Calculated properties

| compound | symmetry | system | functional | remark | result |
|---|---|---|---|---|---|
| α-In2Se3-type AlGaSeTe2 monolayer, atomic planes Te/Al/Se/Ga/Te from bottom to top | - | the polar form is the one with its fourfold metal below, in the reversed form with its fourfold metal above, on the polar form's lattice | r²SCAN+rVV10 | not checked against measurements; the polar form is unstable | electrostatic potential step (vacuum above minus below) 1.453 V |
| bare Al(111) | - | band of the rock of CH3 bonded to N (the highest in wavenumber of 3 such; one mode per cell) at the reacting site before the step SiMe3* → SiMe2* + Me* (earlier: SiMe3(NMe2) dissociates at its bond to NMe2), 1.1 nm² cell | PBEsol | such values missed their lab check in r2SCAN+rVV10 | harmonic wavenumber 1174 cm-1 |
| cassiterite (SnO2) | - | complex of Sn-site Nb and Sn-site Al (Nb_Sn–Al_Sn), charge +1, spin 1/2, about Cs symmetry | DD-PBE0 on HSE06 geometries | - | net spin on all the Al atoms -0.01 electrons; net spin on all the Nb atoms 0.00 electrons; net spin on all the O atoms 1.02 electrons; net spin on all the Sn atoms -0.01 electrons |
| one Cs atom on free-standing monolayer 1H-WSe2 with a vacancy of one W and three of its Se neighbours (cut from the upper face) | - | - | RPBE on r²SCAN+rVV10 geometries | not checked against measurements; the saddle is unconfirmed | barrier to pass through the sheet from where it lands (from above) 4.24 eV; barrier to pass through the sheet from where it lands (from below) 4.20 eV |
| amorphous In-Ga-Zn oxide (In:Ga:Zn = 1:4:1) | - | O atom (of a hydroxyl; neighbours In at 2.16 Å (which has 6 O), In at 2.45 Å (6 O); H at 0.970 Å; 0.97 Å from the defect) at interstitial H (charge +1; as a hydroxyl; nearest metals In at 2.5 Å, In at 2.7 Å, Ga at 3.0 Å, In at 3.2 Å and In at 3.3 Å), 1 eV broadening, energy scale calibrated to ZnO's measured peak | r²SCAN with a full core hole | not checked against measurements; a learned potential made the glass | peak cross-section of the O K-edge absorption (1st of 2 peaks) 1.49 Mb; peak cross-section of the O K-edge absorption (2nd of 2 peaks) 0.79 Mb |
| slab of Pca2_1 ZrO2(111) in contact on both sides with the (111) surface of short-circuited chromium electrodes | - | 6 cation planes thick, bcc Cr strained to fit the film, abrupt single-domain model, polarization counted from cubic fluorite | PBEsol with a finer k-mesh on r²SCAN+rVV10 geometries | the same calculation in HSE06 missed its lab check; the electrode is strained by up to 6.5%; an electrode reconstructed; sensitive to spin | electron barrier (interface that the polarization points away from) 0.79 eV; electron barrier (interface that the polarization points toward) 1.11 eV; hole barrier (interface that the polarization points away from) 3.05 eV; hole barrier (interface that the polarization points toward) 2.72 eV |
| a free-standing (001) film of 6 cation layers cut from monoclinic (P21/c) ZrO2 | - | 2×1 cell, bare, doped with 2 Dy for Zr and 1 O vacancy per 54 Å² cell, dopants in the middle layers | r²SCAN+rVV10 | not checked against measurements; includes the doped film's leaving its phase | mean effective coordination number of Dy 6.8; mean bond length of Dy 2.301 Å; mean Bader charge of Dy 2.12 e; shortest distance from Dy to Dy 6.23 Å; shortest distance from Dy to O vacancy 2.33 Å; mean change in the bond vectors far from the dopants 0.29 Å |
| MgZn7Se8 | F-43m | Ru interstitial (Ru_i), an ordered alloy, with the pure elements as reservoirs | rev-vdW-DF2 with HSE06 band edges | a lower state may be missing; not checked against measurements | formation energy with Fermi level in mid gap 3.50 eV; most stable charge with Fermi level in mid gap 1 e |
| non-crystalline Si4O5N2 | - | reaction Si-O + H2 → Si-H + H-O of one molecule with one Si-O bond, at one 1.65 Å bond picked as typical, with the attacked Si bonded to 2 O and 2 N, and the leaving O to 2 Si at an angle of 139° to the bond, in the product | r²SCAN+rVV10 | a learned potential made the glass | Bader charge of the attacked Si 3.05 e; Bader charge of the leaving O -1.46 e; Bader charge of the molecule's attacking H -0.68 e; Bader charge of the transferred H 0.65 e |
| Sc/V-codoped ZrO2 in the antipolar Pbca phase, 6.25 cation% Sc and 6.25 cation% V | - | stress-free, one quasi-random Zr28Sc2V2O64 cell | LDA | not checked against measurements | shortest edge of the pseudocubic cell 4.954 Å; middle edge of the pseudocubic cell 5.007 Å; longest edge of the pseudocubic cell 5.180 Å |
| H interstitial near the HfO2/GaAs(110) interface | - | 5.4 Å into the amorphous HfO2 from interface 1, the upper (110) face of GaAs against HfO2, bonded to 1 O at charge +1, bonded to 2 Hf at charge -1 | HSE06 | one site in one model; shallow levels aren't counted | stable charge with the Fermi level at the VBM of GaAs 1 e; stable charge with the Fermi level at the CBM of GaAs -1 e |
| monoclinic HfO2 | P21/c | complex of Hf-site Y and Hf-site Mg (Y_Hf–Mg_Hf), in its lowest form at each charge | DD-r²SCAN | not checked against measurements | relaxation volume (charge 0) 7.6 Å³ |
| BH3* → BH2* + H* on Ru(0001) with 3.1 Me-amd per nm² | - | 1.59 nm² cell, Me-amd: N,N'-dimethylacetamidinate | rev-vdW-DF2 | - | B-H distance in the transition state (breaking bond) 2.09 Å; magnitude of the transition state's imaginary frequency (rigid slab) 326 cm-1; net Bader charge on the adsorbate in the transition state -0.33 e; zero-point correction to the forward barrier -0.08 eV |
| Si–N bond cleavage in the silicon nitride cluster model Si(NH2)(OH)2-NHSiH3 by two HF molecules in aqueous solution | - | 3 further explicit waters, etchant at 1 mol/L, its parts already together, associative path | ωB97M-V/C-PCM//B3LYP-D4 | this method missed its lab check | Gibbs energy of the reactant complex relative to the separated reactants (25 °C) -11.0 kJ/mol; Gibbs energy of the first transition state relative to the separated reactants (Si-F forms and H transfer, 25 °C) 8.7 kJ/mol; Gibbs energy of the first intermediate relative to the separated reactants (adduct, 25 °C) -41.1 kJ/mol; Gibbs energy of the second transition state relative to the separated reactants (2 H transfers, 25 °C) -5.0 kJ/mol; Gibbs energy of the second intermediate relative to the separated reactants (adduct, 25 °C) -45.6 kJ/mol; Gibbs energy of the product complex relative to the separated reactants (25 °C) -92.6 kJ/mol |
| β-ZrF4 (-111) surface | - | reaction Zr* + 4 F* + 3 HCOOH(g) → Zr vacancy + ZrF(HCOO)3(g) + 3 HF(g) at a top Zr atom (originally bonded to 6 F), 1.80 nm² cell | r²SCAN+rVV10 | this method missed its lab check on which materials etch | overall reaction energy per atom removed 3.24 eV |
| diamond cubic Si | Fd-3m | Ge on Si's site next to S on Si's site, charge +1, spin 1/2, about C3v symmetry, nucleus: Si with 1 S at 2.34 Å and 3 Si at 2.34 to 2.37 Å, 4.19 Å from the atom with the most spin, mean of 3 alike | HSE06 | - | net spin on the atom (in its Voronoi cell) 0.039 electrons; net p spin on the atom (in its PAW sphere) 0.012 electrons; net d spin on the atom (in its PAW sphere) 0.001 electrons |
| Mg on the Si site at the (114)[1-10] symmetric tilt grain boundary in C11b WSi2 | - | substituting on the most open Si site, one solute atom per 0.82 nm² | r²SCAN | not checked against measurements | segregation energy from a substitutional site in bulk WSi2 (negative if bound) -0.31 eV |
| short-circuited Mo(110)/wurtzite Al0.67Sc0.33N(0001)/Mo(110) capacitor | - | 8 cation planes thick, ordered alloy with zigzag chains of the rarer cation, bcc Mo strained to fit the film, abrupt single-domain model, with 1 N removed and 1 O added for each outermost cation at its top interface | TASK on r²SCAN+rVV10 geometries | not checked against measurements | difference between the polarities in the two interfaces' mean electron barrier (polarized up minus down) -0.35 eV |
| substitutional indium (In_Hf) near the interface in an amorphous HfO2-on-InGa3Zn2O8 stack, both layers amorphous | - | 5.7 Å into the amorphous HfO2 from interface 2, at a site bonded to 7 O | r²SCAN | one site in one model; includes a wider rearrangement of the stack; involves a charge at which the stack's own anions bond to each other; not converged with the cell's size; the same calculation in HSE06 missed its lab check | effective correlation energy U (charge 0) -0.83 eV |
| Co(iPr-amd)2/H2O thermal ALD of Co on Co(0001) | - | doses: 10 Pa for 2 s then 100 Pa for 10 s, with 5 s purges, iPr-amd: N,N'-diisopropylacetamidinate | a mean-field microkinetic model on optB88-vdW//rev-vdW-DF2 (worse than guessing on published processes) | this model missed its lab check; the precursor already loosens a ligand as it lands; the model has no sink for the precursor's carbon, so any that stays limits growth; saturation is unsure, as dense layers rebuild the surface; no growth of Co, with solid C favoured; that may be false, as this functional puts deposition too far uphill; not yet steady | net Co growth per cycle (200 °C) 0.030 atoms/nm² |
| HfB2 | P6/mmm | migration of the Be interstitial | optB86b-vdW on r²SCAN geometries | not checked against measurements; may not be converged with the cell's size | solution energy at the highest saddle (against bulk Be) 7.65 eV |
| C on O's site near the interface of amorphous SiO2 on amorphous InGaZnO4 | - | 6.4 Å into the amorphous InGaZnO4 from interface 2 | HISS | one site in one model; one charge is only metastable; the glass itself may hold the carrier; includes a wider rearrangement of the stack; an unsure charge correction; the same calculation in HSE06 missed its lab check | transition level above valence band of amorphous InGaZnO4 (+4/+2) 3.59 eV |
| diamond (C) | - | complex of substitutional Si and substitutional N (Si_C–N_C), charge 0, spin 1/2, about Cs symmetry, nucleus: C with 4 C at 1.48 to 1.55 Å, 1.48 Å from the atom with the most spin, mean of 2 alike | PBEsol on HSE06 geometries | - | isotropic ¹³C hyperfine coupling a -17.9 MHz; axial ¹³C hyperfine coupling b (A∥ = a + 2b) 1.14 MHz; net spin on the atom (in its Voronoi cell) 0.005 electrons |
| Mo3Si | Pm-3n | Mo-site Ga (Ga_Mo), rich limits set by the pure elements or spontaneous vacancies, ignoring other compounds | PBEsol on r²SCAN geometries | not checked against measurements | solution energy (Mo-rich, Ga from bulk Ga) 1.73 eV; solution energy (Si-rich, Ga from bulk Ga) 1.24 eV |